Simulation summary

PBEsol run on Sr2TiTaO6 (P4/mmm) finished: D_calc = 6.646 g/cm^3, average nearest-neighbor distance ⟨d_NN⟩ = 2.126 Å, cell parameter a = 3.967 Å, unit-cell parameter c = 7.938 Å, mean distance between the strontium site and the 12 closest atoms = 2.809 Å
PBE run on zinc gallium telluride (ZnGa2Te4) (Ama2) finished: D_calc = 5.375 g/cm^3, average nearest-neighbor distance ⟨d_NN⟩ = 2.652 Å, cell parameter a = 8.588 Å, length of lattice vector b = 8.560 Å, unit-cell parameter c = 12.02 Å [experimental value: ZnGa2Te4 (I-4): density 5.5 g/cm³]
PBE run on ZrTaC2 (P4/mmm) finished: D_calc = 10.22 g/cm^3, average nearest-neighbor distance ⟨d_NN⟩ = 2.282 Å, cell parameter a = 3.247 Å, unit-cell parameter c = 4.565 Å, mean distance between the zirconium site and the 6 closest atoms = 2.292 Å
PBEsol run on Sc2SiO5 (Cmc21) finished: D_calc = 3.628 g/cm^3, average nearest-neighbor distance ⟨d_NN⟩ = 1.847 Å, cell parameter a = 3.724 Å, length of lattice vector b = 9.884 Å, unit-cell parameter c = 9.847 Å, mean distance between the silicon site and the 6 closest atoms = 1.835 Å [experimental value: Sc2SiO5 (C2/c): density 3.49 g/cm³]
PBEsol run on YIn2N3 (P-3m1) finished: D_calc = 7.603 g/cm^3, average nearest-neighbor distance ⟨d_NN⟩ = 2.357 Å, cell parameter a = 3.369 Å, unit-cell parameter c = 8.011 Å, mean distance between the indium site and the 6 closest atoms = 2.356 Å
PBEsol run on yttrium orthoaluminate (YAlO3) (Cm) finished: D_calc = 4.389 g/cm^3, average nearest-neighbor distance ⟨d_NN⟩ = 1.889 Å, cell parameter a = 11.99 Å, length of lattice vector b = 3.444 Å, unit-cell parameter c = 7.025 Å, conventional unit cell angle β = 121.2 degrees [experimental value: YAlO3 (perovskite, Pnma): density 5.35 g/cm³ (from unit-cell volume)]
PBEsol run on TlCuZrN2 (P-4m2) finished: D_calc = 7.292 g/cm^3, average nearest-neighbor distance ⟨d_NN⟩ = 2.259 Å, cell parameter a = 3.801 Å, unit-cell parameter c = 6.101 Å, mean distance between the zirconium site and the 4 closest atoms = 2.109 Å
r2SCAN run on MnPtGe (P4_2/mmc) finished: D_calc = 10.02 g/cm^3, average nearest-neighbor distance ⟨d_NN⟩ = 2.595 Å, cell parameter a = 4.090 Å, unit-cell parameter c = 6.390 Å, mean distance between the germanium site and the 10 closest atoms = 2.834 Å
PBEsol run on CdZn2S3 (P3m1) finished: D_calc = 4.473 g/cm^3, average nearest-neighbor distance ⟨d_NN⟩ = 2.348 Å, cell parameter a = 3.885 Å, unit-cell parameter c = 9.636 Å, mean distance between the cadmium site and the 4 closest atoms = 2.484 Å
PBEsol run on SiC (P-6m2) finished: D_calc = 3.718 g/cm^3, average nearest-neighbor distance ⟨d_NN⟩ = 2.081 Å, cell parameter a = 2.838 Å, unit-cell parameter c = 2.568 Å, minimum nearest-neighbour distance for Si = 2.081 Å [experimental value: SiC (P63mc): density 3.217 g/cm³ (green abrasive grain, 99.5% SiC)]
PBEsol run on B2 PtZr finished: D_calc = 13.09 g/cm^3, average nearest-neighbor distance ⟨d_NN⟩ = 2.868 Å, cell parameter a = 3.311 Å, mean distance between the platinum site and the 8 closest atoms = 2.868 Å [experimental value: a = 3.31 Å]
PBE run on Rb5NaSe3 (P-62m) finished: D_calc = 2.972 g/cm^3, average nearest-neighbor distance ⟨d_NN⟩ = 3.185 Å, cell parameter a = 9.360 Å, unit-cell parameter c = 5.062 Å, mean distance between the sodium site and the 3 closest atoms = 2.773 Å
PBE run on cadmium antimonide (CdSb) (Pbca) finished: D_calc = 6.421 g/cm^3, average nearest-neighbor distance ⟨d_NN⟩ = 2.855 Å, cell parameter a = 6.598 Å, length of lattice vector b = 8.417 Å, unit-cell parameter c = 8.724 Å, mean distance between the antimony site and the 5 closest atoms = 2.944 Å [experimental value: density 6.92 g/cm³ (300 K), a = 6.47 Å (300 K, on the paper's own axes)]
rVV10 run on GeY3SbS7 (P3m1) finished: D_calc = 3.814 g/cm^3, average nearest-neighbor distance ⟨d_NN⟩ = 2.707 Å, cell parameter a = 4.003 Å, unit-cell parameter c = 21.50 Å, mean distance between the yttrium site and the 6 closest atoms = 2.780 Å
PBEsol run on magnesium aluminum oxide (MgAl2O4) (Imma) finished: D_calc = 3.614 g/cm^3, average nearest-neighbor distance ⟨d_NN⟩ = 1.847 Å, cell parameter a = 5.661 Å, length of lattice vector b = 5.730 Å, unit-cell parameter c = 8.062 Å, minimum nearest-neighbour distance for Al = 1.785 Å [experimental value: MgAl2O4 (spinel, Fd-3m): density 3.57 g/cm³ (polycrystal, Raytran spinel)]
r2SCAN run on ordered Sc0.75Ga0.25N (C2/m) finished: D_calc = 4.938 g/cm^3, average nearest-neighbor distance ⟨d_NN⟩ = 2.168 Å, cell parameter a = 9.963 Å, length of lattice vector b = 4.458 Å, unit-cell parameter c = 8.798 Å, conventional unit cell angle β = 116.2 degrees
PBEsol run on ordered GeHf0.5Ti0.5O3 (P4/mmm) finished: D_calc = 6.270 g/cm^3, average nearest-neighbor distance ⟨d_NN⟩ = 2.093 Å, cell parameter a = 3.973 Å, unit-cell parameter c = 7.847 Å, mean distance between the germanium site and the 12 closest atoms = 2.799 Å
r2SCAN run on silver indium telluride (AgInTe2) (P4/mmm) finished: D_calc = 7.277 g/cm^3, average nearest-neighbor distance ⟨d_NN⟩ = 2.984 Å, cell parameter a = 4.274 Å, unit-cell parameter c = 5.969 Å, minimum nearest-neighbour distance for Ag = 2.984 Å [experimental value: AgInTe2 (chalcopyrite, I-42d): density 6.12 g/cm³ (X-ray)]
PBE+D3(BJ) run on VPt3S8 (P2/m) finished: D_calc = 7.084 g/cm^3, average nearest-neighbor distance ⟨d_NN⟩ = 2.383 Å, cell parameter a = 4.916 Å, length of lattice vector b = 3.503 Å, unit-cell parameter c = 12.15 Å, conventional unit cell angle β = 90.01 degrees
PBEsol run on nickel diarsenide (NiAs2) (Fm-3m), +1% uniaxial strain along [110] finished: D_calc = 7.150 g/cm^3, average nearest-neighbor distance ⟨d_NN⟩ = 2.495 Å, minimum first-shell distance around Ni = 2.495 Å, distance from nickel to the furthest atom in its first coordination sphere = 2.516 Å, mean transverse strain ε_trans = -0.381 % [experimental value: unstrained NiAs2 (rammelsbergite, Pnnm): density 7.1 g/cm³ (specific gravity of natural mineral, ±0.1)]
PBEsol run on NbVWS8 (Cm) finished: D_calc = 3.298 g/cm^3, average nearest-neighbor distance ⟨d_NN⟩ = 2.189 Å, cell parameter a = 22.51 Å, length of lattice vector b = 4.470 Å, unit-cell parameter c = 5.847 Å, conventional unit cell angle β = 90.26 degrees
PBEsol run on α-cristobalite-like carbon dioxide finished: D_calc = 3.219 g/cm^3, average nearest-neighbor distance ⟨d_NN⟩ = 1.374 Å, cell parameter a = 4.029 Å, unit-cell parameter c = 5.596 Å, mean distance between the carbon site and the 4 closest atoms = 1.396 Å [experimental value: CO2 (solid, Pa-3): density 1.56 g/cm³ (solid)]
PBE run on Ga3AlNSb3 (P3m1) finished: D_calc = 5.000 g/cm^3, average nearest-neighbor distance ⟨d_NN⟩ = 2.427 Å, cell parameter a = 4.149 Å, unit-cell parameter c = 13.71 Å, mean distance between the nitrogen site and the 4 closest atoms = 2.311 Å
PBE run on Cr3Ge (Pm-3n) finished: D_calc = 7.894 g/cm^3, average nearest-neighbor distance ⟨d_NN⟩ = 2.358 Å, cell parameter a = 4.582 Å, mean distance between the chromium site and the 14 closest atoms = 2.662 Å [experimental value: density 7.28 g/cm³ (cubic), a = 4.614 Å (β-W type)]